Computed values

ordered K0.5Na0.5CN in C2/c by vdW-DF3-opt1 -> formation energy from the elements -0.31 eV atom⁻¹
Mo6AlGe in Pm-3 by r2SCAN -> volume 15.1 Å³/atom
MgScCu2 in Fm-3m, +2% biaxial strain in the (111) plane by r2SCAN -> volume 16.4 Å³/atom
Zr2AuZn in P4/mmm by PET-OMat-S (machine-learned potential) (remark: without LO-TO splitting) -> highest-frequency Γ mode without LO–TO splitting 184 cm^-1
CaGa4P4S in R3m by PBEsol (remark: doubtful) -> ⟨ε∞⟩ 9.538, long-wavelength index of refraction (isotropic average) 3.088
Au2AgZn in P4/mmm, pressurized to 12 GPa by r2SCAN (remark: without LO-TO splitting) -> highest-frequency Γ mode without LO–TO splitting 201 cm^-1
PtAl3 in P6_3/mmc by PET-OMat-S (machine-learned potential) -> formation energy from the elements -0.52 eV atom⁻¹
Fe2Co3Pt in P4mm by EAM (force field) (remark: doubtful: it relaxed to a cell whose proportions differ from the given one's by over 8%) -> GH 74.66 GPa, VRH Young's modulus 201.2 GPa, c11 261.6 GPa, c12 205.1 GPa, c13 194.8 GPa, c33 262.7 GPa
TlAlNAs in R3m by PBEsol -> lowest optical-branch frequency at the BZ center (negative for an imaginary mode) 21.03 cm^-1
ordered K0.5Na0.5Mg0.5Zn0.5P in Pmm2 by HSE06 -> volume 22.3 Å³/atom
diamond (C), +3.38% [001]/[110] shear strain by r2SCAN+D3(BJ)-ATM -> total (electronic + ionic) dielectric constant 5.8 [lab value: C (diamond, Fd-3m): static permittivity 5.5 (undoped)]
LiCaYF6 in P3 by HISS -> c33 174.6 GPa, c44 59.42 GPa, Poisson's ratio from the Hill-averaged bulk and shear moduli 0.282, longitudinal acoustic velocity (polycrystalline average) 5.935 km s⁻¹, aggregate shear-wave velocity VS 3.272 km s⁻¹, elastic Debye temperature θD 481.9 K
SrMg2Sb2 in I4/mmm, in the SrMg2Bi2 lattice by r2SCAN -> median photon energy of the optical transitions 3.408 eV
Cr3Al in Fm-3m by SevenNet-l3i5 (machine-learned potential) -> lowest optical-branch frequency at the BZ center (negative for an imaginary mode) 38.81 cm^-1
AlB2-type MnB2 in P6/mmm by PET-OMat-S (machine-learned potential) -> formation energy from the elements -0.28 eV atom⁻¹ [lab value: formation enthalpy -94.1 kJ/mol (hexagonal, 298.15 K)]
LaFBr2 in P6_3/mmc, uniaxial [11-20] strain of -1.5% by rVV10 -> volume 26.8 Å³/atom
BaCa4Bi2O2 in Pmm2 by PBEsol -> theoretical VBM–CBM gap 0.22 eV
ZnInNO in Pmc2_1 by revPBE0 -> theoretical VBM–CBM gap 2.04 eV
Zn3InGaS6 in R3m by r2SCAN -> density ρ 4.209 g/cm3, ⟨dNN⟩ 2.342 Å, cell parameter a 3.821 Å, length of lattice vector c 53.63 Å, average S-site bond length (first coordination sphere) 2.455 Å
HgAl2 in Fm-3m by HSE06 -> lowest optical-branch frequency at the BZ center (negative for an imaginary mode) 204.3 cm^-1
CaGeIn4O8 in R3m by PBEsol -> theoretical VBM–CBM gap 0.97 eV
In2Al4AsPSb4 in Cm by r2SCAN -> formation energy from the elements -0.28 eV atom⁻¹
MnInSi in Pmmm by HSE06 -> volume 20.1 Å³/atom
Sr6Bi3IBr2 in C2/m, ε_biax = +3% in the (001) plane by optB88-vdW -> strain energy 9.564 meV/atom, direction-averaged in-plane stress σip (positive for tension) 1.240 GPa